We ran DFT (r2SCAN) on solute Cr atoms in hafnium (P63/mmc, hexagonal) (remark: this method missed its lab check on differences between solutes) and found that its equilibrium activation enthalpy of vacancy-assisted diffusion, with its most stable site as the zero of energy is 3.34 eV.